Computed values

r²SCAN gives CdTe:Cl (F-43m, N_Cl = 2.3×10²⁰ cm⁻³, 1.56% of Te sites) (non-SOC calculation, ordered array of charge-neutral dopants, undoped r2SCAN+rVV10 cell parameters) (remark: the same calculation in HSE06 missed its lab check) a calculated doping-induced band gap change between the host-like band edges of -0.057 eV.